Simulation summary

According to DFT (PBEsol), Ta3TiCo12 (Immm, #71) has a DOS within ~0.4 eV of EF of 1.239 states/eV per atom, an electron spin polarization in an energy window around EF of -32.31 %, a G_VRH of 103.4 GPa, a VRH Young's modulus of 270.2 GPa, a maximum zone-centre phonon frequency ω_max of the modelled cell of 274.2 cm-1 and a largest atomic spin magnetic moment of 1.045 Bohr magnetons.